DFT results

Zr2Pt (space group I4/mcm, #140) by r²SCAN -> Drude plasma energy ħΩ_p 2.44 eV, rms band velocity at the Fermi level 2.20 ×10⁵ m/s, resistivity–mean free path product (ρλ) 20.3 ×10⁻¹⁶ Ω m², minimum plasma frequency 2.31 eV, Drude plasma energy (maximum over directions) 2.67 eV, resistivity scaling figure of merit ρλ for the best axis 18.8 ×10⁻¹⁶ Ω m²
Cu2InTe2S (space group Cc, #9) by r2SCAN+rVV10 -> C44 13.7 GPa, C55 17.0 GPa, C66 20.9 GPa, C15 7.3 GPa, C25 -7.1 GPa, C35 0.4 GPa
Ti4Ru3Pt (space group Pmmm, #47) by r²SCAN -> V/N 14.7 Å³/atom
SrRh4Si3 (space group P4/mmm) by r²SCAN -> shear modulus 66.0 GPa, Young's modulus 163 GPa, transverse contraction ratio 0.24, theoretical density 7.29 g/cc, K 94.1 GPa, universal anisotropy index A^U 0.93